First-principles data

formula	space group	method	remark	net spin moment [μB per atom]
BaAg2SnSe4	I222, orthorhombic	r²SCAN+rVV10	-	0.00
AuV2F3	I4/mmm	r²SCAN+U	-	0.00
Ba3AsN	Pnma, orthorhombic	r²SCAN+rVV10	-	0.00
Yb3ZrF10	Cmcm, orthorhombic	PBE0	-	0.00
Rb2CaMgBi2	Pccm, orthorhombic	r²SCAN+rVV10	-	0.00
Ti10Sn7	P-31m, trigonal	r2SCAN	-	0.00
K2Co2O5	C2/m	r²SCAN+U	-	0.00
tetragonal CdV2O4	-	PBE	-	0.00
LaAcF6	Pmmn, orthorhombic	r²SCAN+rVV10	-	0.00
strontium metatantalate (SrTa2O6)	Pbam, orthorhombic	PBE	-	0.00
DyRhSi	Pnma	PBE	4f moments left out	0.00
Sc2ZnSi2	P4/mbm, tetragonal	r2SCAN	-	0.00
CaMn4Sn2	P42/mnm	r2SCAN	-	0.00
Tm3Pd4Zn4	Immm, orthorhombic	PBE	4f moments left out	0.00
KBaFe2O3N	P-1, triclinic	r2SCAN	-	0.00
LiMn2GeN	P4/mmm, tetragonal	r2SCAN	-	0.00